{"compound": "trigonal tantalum tungsten molybdenum nitride Ta₂WMoN₄", "space_group": "P3m1", "system": "point defect As_N (next to 6 Ta), 1 in 16", "method": "r²SCAN", "lattice parameter a [Å]": 2.933, "unit-cell edge length c [Å]": 11.71, "mean dopant-site bond length (CN = 6) [Å]": 2.403, "relative variation of the volume per atom [%]": 4.439}